formula	symmetry	theory	magnetic moment per atom [Bohr magnetons per atom]
PtBe4Al	P63mc	r²SCAN	0.00
CdAlSiAs3	Cc	r²SCAN	0.00